Simulation summary

## Sn3Pt2S10 (space group P-3m1, no. 164), neutral Sn self-interstitial, 45-atom cell
r2SCAN+rVV10 results
remark: doubtful
net spin magnetization integrated over the cell: 0.229 Bohr magnetons
largest on-site spin moment: 0.019 Bohr magnetons

## BeCd2Zn5Te8 (space group R3m, no. 160), neutral Te-on-Cd antisite (site 2 of 2), 48-atom cell
r2SCAN+D3(BJ) results
net spin magnetization integrated over the cell: 2 Bohr magnetons
largest on-site spin moment: 0.679 Bohr magnetons